Simulation summary

Compound & Functional & Remark & Static relative permittivity ε_r \\
\hline
amorphous Ti0.9Zn0.1Ox & r2SCAN & a learned potential made the glass & 30.1 \\